Calculated properties

Task: estimate the r²SCAN+rVV10//rev-vdW-DF2 result for the reaction Rh(acac)(cod)* → Rh(cod)* + acac* on Rh(111) precovered with 4.5 C2H5 per nm² (1.57 nm² cell, acac: acetylacetonate, cod: 1,5-cyclooctadiene) (remark: the same calculation in rev-vdW-DF2 missed its lab check on clean surfaces' barriers; the barrier may be too high, as the path starts above the reactants' lowest state; the slab's lower magnetic state isn't used; it binds differently on the clean surface; the clean surface's value is doubtful).
Answer: energy of the transition state less that on the clean surface, both relative to the gas 2.87 eV

Q: What does r²SCAN+rVV10//rev-vdW-DF2 give for the dissociation of adsorbed N₂O into adsorbed NO and N on Ru(0001) with 1.9 preadsorbed Cp ligands per nm² (slab area 1.59 × 10⁻¹⁴ cm² per cell) (remark: the same calculation in rev-vdW-DF2 missed its lab check on clean surfaces' barriers; the clean surface's value is doubtful; the clean surface's cell may differ in width)?
A: The energy of the transition state less that on the clean surface, both relative to the gas is -0.17 eV.

Q: What does rev-vdW-DF2 give for the reaction Ir(cod)(Cp)* → Ir(cyclo[CCHCHCHCH])(cod)* + H* on Ir(211) precovered with 1.6 (Cp) per nm² (1.82 nm² cell, cod: 1,5-cyclooctadiene) (remark: this method missed its lab check on clean surfaces' barriers; the barrier may be far too high, as the path may not begin at the reactant's lowest pose; the clean surface was searched harder than the layer; the clean surface's value is doubtful; it binds differently on the clean surface)?
A: The energy of the transition state less that on the clean surface, both relative to the gas is 0.61 eV.